Relaxed structures from a DFT study of the etch step (*Ge)GeH2F + HCl(g) → *GeH + GeH2ClF(g) (HCl breaking the last Ge-Ge back bond) on Ge(111), with one H on each top Ge atom

They can include metastable forms, forms that only their symmetry keeps from distorting, and reference structures, such as a clean host or a free molecule. Many lattices were held, and may come from another functional. Learned potentials proposed many of the starting structures, and made any amorphous part.

A slab (1 Cl, 1 F, 55 Ge and 20 H atoms), relaxed in r2SCAN+rVV10 with the first 27 atoms held:
77
Lattice="11.9997 0 0 -5.9999 10.3921 0 0 0 27.5" pbc="T T F"
H 0 0 6
H 4 0 6
H 8 0 6
H -2 3.464 6
H 2 3.464 6
H 6 3.464 6
H -4 6.928 6
H 0 6.928 6
H 4 6.928 6
Ge 0 0 7.541
Ge 4 0 7.541
Ge 8 0 7.541
Ge -2 3.464 7.541
Ge 2 3.464 7.541
Ge 6 3.464 7.541
Ge -4 6.928 7.541
Ge 0 6.928 7.541
Ge 4 6.928 7.541
Ge 0 2.309 8.358
Ge 4 2.309 8.358
Ge 8 2.309 8.358
Ge -2 5.773 8.358
Ge 2 5.773 8.358
Ge 6 5.773 8.358
Ge -4 9.237 8.358
Ge 0 9.237 8.358
Ge 4 9.237 8.358
Ge -0.001 2.316 10.796
Ge 4 2.308 10.792
Ge 8 2.309 10.79
Ge -1.993 5.77 10.796
Ge 1.994 5.77 10.799
Ge 5.997 5.773 10.799
Ge -4.002 9.237 10.794
Ge 0.002 9.239 10.792
Ge 4 9.236 10.799
Ge 2 1.154 11.601
Ge 6.003 1.156 11.611
Ge 10 1.155 11.608
Ge 0.001 4.617 11.643
Ge 3.998 4.616 11.614
Ge 8.002 4.617 11.604
Ge -1.998 8.083 11.598
Ge 1.999 8.081 11.614
Ge 6.001 8.08 11.63
Ge 2.007 1.164 14.036
Ge 9.998 1.157 14.048
Ge 8.004 4.603 14.045
Ge -1.972 8.089 14.034
Ge 6 1.157 14.054
Ge 0.008 4.618 14.093
Ge 3.996 4.621 14.058
Ge 2.003 8.082 14.059
Ge 6.01 8.1 14.086
Ge 0.007 0.028 14.84
Ge 3.998 0.001 14.831
Ge 8.003 0.001 14.842
Ge 5.999 3.466 14.844
Ge -3.969 6.92 14.797
Ge -1.997 3.459 14.856
Ge 2.009 3.455 14.863
Ge 0.006 6.931 14.863
Ge 4.012 6.932 14.857
H 8.008 0.005 16.392
H 0.007 0.058 16.386
H 2.028 3.383 16.404
H 9.98 3.446 16.405
H 6.014 3.466 16.394
H -3.904 6.868 16.362
H -0.039 6.977 16.406
H -2.004 10.382 16.382
F 2.194 5.832 17.285
Ge 3.719 6.734 17.26
H 7.319 7.736 17.565
H 4.691 5.818 18.001
H 3.398 8.011 18.035
Cl 6.605 8.343 18.457

A slab (1 Cl, 1 F, 55 Ge and 20 H atoms), relaxed in r2SCAN+rVV10 with the first 27 atoms held:
77
Lattice="11.9997 0 0 -5.9999 10.3921 0 0 0 27.5" pbc="T T F"
H 0 0 6
H 4 0 6
H 8 0 6
H -2 3.464 6
H 2 3.464 6
H 6 3.464 6
H -4 6.928 6
H 0 6.928 6
H 4 6.928 6
Ge 0 0 7.541
Ge 4 0 7.541
Ge 8 0 7.541
Ge -2 3.464 7.541
Ge 2 3.464 7.541
Ge 6 3.464 7.541
Ge -4 6.928 7.541
Ge 0 6.928 7.541
Ge 4 6.928 7.541
Ge 0 2.309 8.358
Ge 4 2.309 8.358
Ge 8 2.309 8.358
Ge -2 5.773 8.358
Ge 2 5.773 8.358
Ge 6 5.773 8.358
Ge -4 9.237 8.358
Ge 0 9.237 8.358
Ge 4 9.237 8.358
Ge -0.002 2.313 10.793
Ge 4.001 2.312 10.791
Ge 8.001 2.312 10.793
Ge -2 5.776 10.794
Ge 1.995 5.782 10.799
Ge 6.001 5.776 10.795
Ge -4.001 9.242 10.794
Ge 0.003 9.239 10.799
Ge 3.991 9.239 10.8
Ge 2.001 1.161 11.604
Ge 6.002 1.159 11.609
Ge 10 1.157 11.613
Ge -0.001 4.62 11.614
Ge 3.998 4.622 11.603
Ge 8.002 4.62 11.612
Ge -2 8.086 11.61
Ge 1.998 8.084 11.646
Ge 5.997 8.086 11.611
Ge 2.006 1.16 14.043
Ge 6.003 1.158 14.049
Ge 3.999 4.623 14.044
Ge 9.997 1.159 14.055
Ge -0.007 4.626 14.055
Ge 8 4.621 14.056
Ge -1.998 8.088 14.051
Ge 1.997 8.087 14.102
Ge 6.003 8.092 14.06
Ge 0.008 0.015 14.832
Ge 4.004 0.005 14.834
Ge -1.999 3.465 14.846
Ge 1.998 3.471 14.829
Ge 5.998 3.467 14.834
Ge -3.996 6.931 14.838
Ge 4.011 6.926 14.842
Ge 7.999 0.012 14.858
Ge -0.01 6.927 14.859
H 0.041 0.039 16.379
H 4.005 0.003 16.385
H 7.991 0.053 16.405
H 2.01 3.463 16.381
H 5.996 3.47 16.386
H 9.999 3.461 16.397
H -3.993 6.928 16.39
H -0.059 6.892 16.402
H 4.047 6.885 16.384
F 1.816 7.945 17.781
Cl 4.443 9.38 18.556
H 3.586 6.563 19.137
Ge 2.96 7.945 19.086
H 2.21 8.434 20.313

A slab (1 Cl, 1 F, 55 Ge and 20 H atoms), relaxed in r2SCAN+rVV10 with the first 27 atoms held:
77
Lattice="11.9997 0 0 -5.9999 10.3921 0 0 0 27.5" pbc="T T F"
H 0 0 6
H 4 0 6
H 8 0 6
H -2 3.464 6
H 2 3.464 6
H 6 3.464 6
H -4 6.928 6
H 0 6.928 6
H 4 6.928 6
Ge 0 0 7.541
Ge 4 0 7.541
Ge 8 0 7.541
Ge -2 3.464 7.541
Ge 2 3.464 7.541
Ge 6 3.464 7.541
Ge -4 6.928 7.541
Ge 0 6.928 7.541
Ge 4 6.928 7.541
Ge 0 2.309 8.358
Ge 4 2.309 8.358
Ge 8 2.309 8.358
Ge -2 5.773 8.358
Ge 2 5.773 8.358
Ge 6 5.773 8.358
Ge -4 9.237 8.358
Ge 0 9.237 8.358
Ge 4 9.237 8.358
Ge 0.004 2.307 10.796
Ge 3.998 2.306 10.795
Ge 8.001 2.306 10.79
Ge -2 5.773 10.795
Ge 1.999 5.771 10.793
Ge 6.002 5.776 10.796
Ge -3.996 9.24 10.8
Ge -0.002 9.239 10.793
Ge 4.006 9.233 10.796
Ge 2.002 1.155 11.63
Ge 6.001 1.155 11.611
Ge 10.002 1.151 11.605
Ge 0.001 4.616 11.613
Ge 4.003 4.615 11.607
Ge 8.001 4.612 11.606
Ge -1.996 8.081 11.618
Ge 2.002 8.081 11.6
Ge 6.009 8.082 11.628
Ge 10.004 1.15 14.043
Ge 8.002 4.614 14.044
Ge 1.995 8.087 14.041
Ge 2.003 1.149 14.077
Ge 5.996 1.153 14.052
Ge -0.001 4.613 14.055
Ge 4.002 4.604 14.05
Ge -1.998 8.083 14.061
Ge 6.025 8.085 14.079
Ge 8.003 0.003 14.831
Ge 6.009 3.462 14.845
Ge 9.999 3.456 14.836
Ge 0.005 6.923 14.837
Ge 4.003 6.923 14.81
Ge 11.994 0.004 14.859
Ge 1.998 3.463 14.853
Ge -3.98 6.908 14.857
Ge -1.993 10.388 14.857
H 4.034 0 16.404
H 11.961 0.018 16.404
H 2.004 3.476 16.402
H 6.009 3.468 16.395
H 10 3.451 16.385
H -3.939 6.865 16.397
H 0.029 6.925 16.389
H 2.007 10.389 16.381
Ge 3.985 6.959 17.233
F 5.704 6.954 17.718
H 3.435 5.713 17.932
H 3.447 8.238 17.879
H 6.901 8.193 18.178
Cl -4.203 9.089 18.457

A slab (1 Cl, 1 F, 55 Ge and 20 H atoms), relaxed in r2SCAN+rVV10 with the first 27 atoms held:
77
Lattice="11.9997 0 0 -5.9999 10.3921 0 0 0 27.5" pbc="T T F"
H 0 0 6
H 4 0 6
H 8 0 6
H -2 3.464 6
H 2 3.464 6
H 6 3.464 6
H -4 6.928 6
H 0 6.928 6
H 4 6.928 6
Ge 0 0 7.541
Ge 4 0 7.541
Ge 8 0 7.541
Ge -2 3.464 7.541
Ge 2 3.464 7.541
Ge 6 3.464 7.541
Ge -4 6.928 7.541
Ge 0 6.928 7.541
Ge 4 6.928 7.541
Ge 0 2.309 8.358
Ge 4 2.309 8.358
Ge 8 2.309 8.358
Ge -2 5.773 8.358
Ge 2 5.773 8.358
Ge 6 5.773 8.358
Ge -4 9.237 8.358
Ge 0 9.237 8.358
Ge 4 9.237 8.358
Ge -0.001 2.315 10.796
Ge 4 2.309 10.793
Ge 7.998 2.307 10.791
Ge -1.994 5.771 10.796
Ge 1.997 5.772 10.798
Ge 5.997 5.773 10.797
Ge -4.003 9.238 10.793
Ge 0.001 9.24 10.793
Ge 4 9.236 10.796
Ge 2 1.155 11.606
Ge 6 1.155 11.617
Ge 10 1.155 11.605
Ge 0.003 4.619 11.636
Ge 3.999 4.617 11.615
Ge 8.002 4.616 11.603
Ge -2 8.084 11.602
Ge 2 8.081 11.613
Ge 6.001 8.08 11.624
Ge 2.003 1.165 14.043
Ge 9.997 1.156 14.044
Ge 8.004 4.598 14.044
Ge -1.977 8.089 14.04
Ge 5.998 1.152 14.062
Ge 0.006 4.621 14.085
Ge 3.997 4.618 14.061
Ge 2.001 8.082 14.058
Ge 6.009 8.097 14.077
Ge 0.003 0.023 14.839
Ge 3.993 0 14.842
Ge 8.005 0 14.843
Ge 6 3.463 14.848
Ge -3.974 6.915 14.795
Ge 4.012 6.932 14.849
Ge -1.995 3.458 14.851
Ge 2.005 3.46 14.865
Ge 0.004 6.931 14.865
H -0.009 0.046 16.385
H 8.013 0.005 16.393
H 2.019 3.408 16.407
H 9.983 3.446 16.4
H 6.017 3.465 16.398
H -3.923 6.857 16.358
H -0.03 6.965 16.409
H -2.006 10.38 16.392
Ge 3.79 6.791 17.261
F 2.268 5.896 17.379
H 7.428 7.789 17.57
H 4.799 5.904 17.99
H 3.514 8.096 18.007
Cl 6.788 8.448 18.482

A slab (1 Cl, 1 F, 55 Ge and 20 H atoms), relaxed in r2SCAN+rVV10 with the first 27 atoms held:
77
Lattice="11.9997 0 0 -5.9999 10.3921 0 0 0 27.5" pbc="T T F"
H 0 0 6
H 4 0 6
H 8 0 6
H -2 3.464 6
H 2 3.464 6
H 6 3.464 6
H -4 6.928 6
H 0 6.928 6
H 4 6.928 6
Ge 0 0 7.541
Ge 4 0 7.541
Ge 8 0 7.541
Ge -2 3.464 7.541
Ge 2 3.464 7.541
Ge 6 3.464 7.541
Ge -4 6.928 7.541
Ge 0 6.928 7.541
Ge 4 6.928 7.541
Ge 0 2.309 8.358
Ge 4 2.309 8.358
Ge 8 2.309 8.358
Ge -2 5.773 8.358
Ge 2 5.773 8.358
Ge 6 5.773 8.358
Ge -4 9.237 8.358
Ge 0 9.237 8.358
Ge 4 9.237 8.358
Ge -0.001 2.313 10.797
Ge 3.998 2.308 10.794
Ge 7.996 2.305 10.792
Ge -1.995 5.769 10.796
Ge 1.996 5.771 10.798
Ge 5.996 5.772 10.796
Ge -4.003 9.238 10.793
Ge 0.001 9.24 10.793
Ge 3.997 9.236 10.795
Ge 1.999 1.153 11.609
Ge 5.998 1.154 11.619
Ge 9.998 1.154 11.606
Ge 0.002 4.617 11.636
Ge 3.998 4.616 11.617
Ge 8 4.615 11.602
Ge -2 8.082 11.601
Ge 1.998 8.08 11.613
Ge 5.999 8.081 11.616
Ge 2.001 1.161 14.048
Ge 9.994 1.155 14.046
Ge 8.001 4.598 14.043
Ge -1.979 8.086 14.04
Ge 5.997 1.151 14.064
Ge 0.004 4.618 14.084
Ge 3.997 4.616 14.062
Ge 1.999 8.079 14.057
Ge 6.008 8.097 14.066
Ge -0.001 0.019 14.84
Ge -3.98 6.915 14.794
Ge 4.013 6.932 14.842
Ge -2.007 10.389 14.845
Ge 2.003 10.389 14.846
Ge 2.004 3.458 14.864
Ge 6 3.462 14.85
Ge 10.001 3.457 14.851
Ge 0.003 6.928 14.863
H -0.014 0.032 16.386
H 8.011 0 16.395
H 2.019 3.415 16.408
H 9.979 3.446 16.4
H 6.018 3.465 16.4
H -3.939 6.861 16.356
H -0.024 6.959 16.406
H -2.005 10.376 16.394
Ge 3.839 6.804 17.259
F 2.317 5.921 17.426
H -4.505 7.863 17.571
H 4.868 5.919 17.963
H 3.6 8.117 18.004
Cl 6.93 8.524 18.529
